Simulation summary

PET-OMAD-S (machine-learned potential) predicts that Pb substituting for As in IrAs3 in Im-3 (1 in 24) has an energy of substitution of 1.60 eV.

MACE-MPA-0 (machine-learned potential) gives Cd3HgO4 in Pmn21 a formation energy from the elements of -0.94 eV/atom.

hybrid DFT (HSE06) predicts that a neutral Hf vacancy defect (Vac_Hf) in HfSr4O6 in R-3c (44-atom simulation cell, with respect to the elemental phases) (remark: doubtful: it includes the strain energy of another functional's geometry) has a defect formation enthalpy ΔHf of 15.76 eV.

HSE06+D3 gives a sheet of ReSTe in P-1 (1 layer) a cleavage energy Ecl of 0.32 J/m².

DFT (r2SCAN) gives the neutral C interstitial (C_i) in AlZnTi2 in P4/mmm (32-site supercell) (remark: doubtful: the average over energy may be far from the value at the Fermi level itself, and can even change the other way) a density of states within about 0.4 eV of the Fermi energy of 0.802 states/eV per atom.

r2SCAN+D3(BJ) gives BaBiSbB2O7 in R3 a hole effective mass mh* harmonically averaged over directions of 1.226 m0.

HSE12 gives Bi incorporated on the Te sublattice (Bi_Te) in WTaS2Te2 in P-6m2 (substituted fraction x = 1/8) a density of states within about 0.4 eV of the Fermi energy of 0.327 states/eV per atom.

M05-2X gives Ca incorporated on the La sublattice (Ca_La) in FeLa2LiO6 in R-3 (substituted fraction x = 1/8) (remark: not the ground state) a computed electronic gap between occupied and empty levels of 0.000 eV, a total magnetic moment per cell of 13 Bohr magnetons and a largest single-site spin moment (m_max) of 3.230 Bohr magnetons.

PET-OMAD-S (machine-learned potential) predicts that a neutral Sr vacancy defect (Vac_Sr) (20-fold site) in Pt3Sr in R-3m (supercell of 36 atoms, under platinum-rich conditions) has a defect formation enthalpy ΔHf of 1.85 eV.

PET-OMAD-S (machine-learned potential) gives Ca4Ga2N in I41/amd a C44 of 35.47 GPa, a Voigt-Reuss-Hill Poisson ratio ν_VRH of 0.202, a longitudinal wave velocity of the polycrystalline aggregate of 5.272 km s⁻¹, an aggregate shear-wave velocity VS of 3.222 km s⁻¹ and a Debye temperature from elastic constants of 375.8 K.

hybrid DFT (HSE06) predicts that a neutral P vacancy defect (Vac_P) (site 2 of 3) in Al7P3As3Sb in Imm2 (28-site supercell) has a computed electronic gap between occupied and empty levels of 0.000 eV.

HSE06+D3(BJ) predicts that a nanosheet of VTe3 in P2_1/m (1 ML) has a computed band gap of 0.00 eV.

DFT-PBEsol predicts that the (001) surface of MgIrO4 in P21/c (7.5 Å film) has a density of states within about 0.2 eV of the Fermi energy of 0.758 states/eV per atom.

r2SCAN+rVV10 gives a nanosheet of CrTlO2Cl2 in Pmm2 (2L) an average nearest-neighbour interatomic distance of 2.199 Å, an out-of-plane distance between the outermost atoms of 13.76 Å and an avg. interlayer spacing of 8.159 Å.

DFT (r2SCAN) predicts that Ti substituting for Ag in AgAlTe2 in I-42d (1 in 8) has a largest single-site spin moment (m_max) of 1.890 Bohr magnetons.

DFT (r2SCAN) predicts that a neutral native Zr interstitial (Zr_i) in Zr2S3 in P-31c (supercell of 40 atoms, under zirconium-rich conditions) has a defect formation enthalpy ΔHf of -0.70 eV.

DFT-PBEsol gives a neutral Pd vacancy defect (Vac_Pd) (site 4 of 6) in Sn4AgPd15 in P4/mmm (40-site supercell) a density of states within about 0.4 eV of the Fermi energy of 0.650 states/eV per atom.

SCAN predicts that Ge incorporated on the Bi sublattice (Ge_Bi) in BiLi in P4/mmm (substituted fraction x = 1/16) has a density of states within about 0.4 eV of the Fermi energy of 0.331 states/eV per atom.

DFT-PBEsol predicts that a neutral Fe vacancy defect (Vac_Fe) in FeRu4Hf3 in P4/mmm (32-site supercell) has a density of states within about 0.4 eV of the Fermi energy of 0.594 states/eV per atom, a degree of spin polarisation around EF of 12.97 %, a total magnetic moment per cell of 11.06 Bohr magnetons and a largest single-site spin moment (m_max) of 3.090 Bohr magnetons.

rev-vdW-DF2 predicts that TiHf2S4Se2 in Cm has a formation energy from the elements of -1.50 eV/atom.

SevenNet-l3i5 (machine-learned potential) predicts that Zn12CoMg in C2/m has a mean atomic volume of 15.1 Å^3/atom.

DFT (r2SCAN) predicts that WTa2Zr2C5 in C2/m has a lattice parameter a of 5.548 Å, a b-axis lattice constant of 3.203 Å and a lattice parameter c of 13.19 Å.

DFT (LDA) gives a (010) slab of ZnCu2SiS3Te in Cm (film thickness 11.3 Å) an ionisation energy of 5.53 eV.

r2SCAN+rVV10 predicts that CrNb2Ba3O9 in P-3m1 has a formation energy from the elements of -3.15 eV/atom.